Simulation summary

PBEsol gives Ni1 O6 S1 Sr1 (space group P312) a ΔE_f of -1.56 eV per atom. r²SCAN predicts that Al4 Co1 Hf2 (space group Cm) has a ΔE_f of -0.26 eV per atom. r²SCAN gives Co1 Hf1 Ir1 Zr1 (space group F-43m) (remark: not the ground state) a ΔE_f of -0.70 eV per atom. SCAN+rVV10 predicts that Rb4NiO4 (space group C2/m) (remark: doubtful: it includes the strain energy of another functional's geometry) has a ΔE_f of -1.29 eV per atom. r²SCAN gives Hf3C2 (space group P-3m1) a ΔE_f of -0.92 eV per atom. HSE06 gives Ba1 Hf1 P2 (space group R-3m) (remark: doubtful: it includes the strain energy of another functional's geometry) a ΔE_f of -1.27 eV per atom. r²SCAN+D3(BJ) gives Hf3 Pt1 S2 Se6 (space group P2/m) a ΔE_f of -1.26 eV per atom. PET-OMat-S (machine-learned potential) predicts that V2MoNi (space group P4/mmm) has a ΔE_f of -0.07 eV per atom.